1. Al3PAsSb (Cm): PBE0 computed band gap Eg 2.14 eV
2. KSrZrNbO6 (P42/mmc): r2SCAN meta-GGA computed band gap Eg 2.78 eV
3. zinc blende InP, -1.5% uniaxial strain along [110], other dimensions held: GW (G0W0@PBE) computed band gap Eg 1.31 eV; vs experiment: unstrained InP (F-43m): band gap 1.34 eV (298 K)
4. HfZrNb2N4 (Pmmm), +0.75% biaxial strain in the (100) plane: DFT (PBE) computed band gap Eg 0.00 eV
5. monoclinic SnGe₄Te₅ (Cm, No. 8), +2.4% biaxial strain in the (001) plane: HSE06@PBE (remark: doubtful: the step to a band edge, which was taken from another method's bands, may not hold here) computed band gap Eg 0.84 eV
6. tetragonal HfZrGe₂O₈ (I4̄, No. 82), +3% biaxial strain in the (100) plane, other dimensions held: HSE06@PBE computed band gap Eg 5.44 eV
7. trigonal Ge₂SbAlTe₅ (P3m1, No. 156), +2% biaxial strain in the (0001) plane: r²SCAN0 computed band gap Eg 0.96 eV
8. cubic CsTlCl₃ (Fm3̄m, No. 225), -1% uniaxial strain along [111]: r2SCAN meta-GGA computed band gap Eg 1.23 eV; vs experiment: unstrained CsTlCl3 (perovskite): optical gap 2.5 eV (approximate)
9. trigonal InAl₂P₃ (P3m1, No. 156): HSE06@PBE computed band gap Eg 1.99 eV
10. hexagonal La₂HfN₂Te₂ (P6̄m2, No. 187): r²SCAN+rVV10 computed band gap Eg 0.00 eV
11. BiPS4 (I-4): GW (G0W0@PBE) computed band gap Eg 1.40 eV
12. rhombohedral La₂Se₃ (R3̄m, No. 166): DFT-LDA computed band gap Eg 1.75 eV; vs experiment: La2Se3 (I-43d): band gap 2.3 eV
13. cubic Li₃SbTe₄ (P4̄3m, No. 215): PBEsol0 computed band gap Eg 2.09 eV
14. orthorhombic SnGeO₄ (Pmn2₁, No. 31), -1% uniaxial strain along [100]: PW91 computed band gap Eg 0.87 eV
15. rhombohedral ScAlO₃ (R3c, No. 161): GW (G0W0@PBE) computed band gap Eg 7.24 eV
16. Sr2ZrTiO6 (Fm-3m), +3% uniaxial strain along [111]: WC computed band gap Eg 2.33 eV
17. trigonal Mo₂SSe₃ (P3m1, No. 156), +2.4% uniaxial strain along [0001]: GFN1-xTB (tight binding) (remark: doubtful: it relaxed to a cell whose proportions differ from the given one's by over 8%) computed band gap Eg 0.41 eV
18. tetragonal SnC₃ (P4̄m2, No. 115): HSE06@PBE computed band gap Eg 1.04 eV
19. trigonal V₆AsN₂ (P312, No. 149): r2SCAN meta-GGA computed band gap Eg 0.00 eV
20. trigonal Ga₅AlP₆ (P3m1, No. 156), -1% uniaxial strain along [1-100]: HSE06@PBE computed band gap Eg 2.02 eV
21. Hf3GeO8 (P-43m): PBE0 computed band gap Eg 6.87 eV
22. monoclinic Pb₂Ga₂Te₅ (Cm, No. 8): DFT (PBE) computed band gap Eg 0.00 eV
23. monoclinic Sn₈S₃Se₃Te₂ (Pm, No. 6), +3% uniaxial strain along [100]: r2SCAN meta-GGA (remark: doubtful: the k-points may have missed a band edge, or a crossing of bands) computed band gap Eg 0.55 eV
24. monoclinic Ti₇TaSiC₃ (Cm, No. 8), +1.5% shear strain between [001] and [010]: DFT (PBEsol) computed band gap Eg 0.00 eV